First-principles data

We ran SOGGA11 on CoWAs2 (P63/mmc) and found that its volume is 15 Å³/atom. We ran DFT (PBEsol) on TaRhCoZn (F-43m) (under biaxial strain of +1.2% in the (110) plane) and found that its volume is 14 Å³/atom. We ran r2SCAN+D3(BJ) on In7GaTe3Se5 (P3m1) (at 3 gigapascals) and found that its volume is 29 Å³/atom. When ordered Zr0.75Ti0.25O2 (P-43m) (under biaxial strain of +1.2% in the (001) plane) is calculated with r2SCAN meta-GGA, the volume is 11 Å³/atom.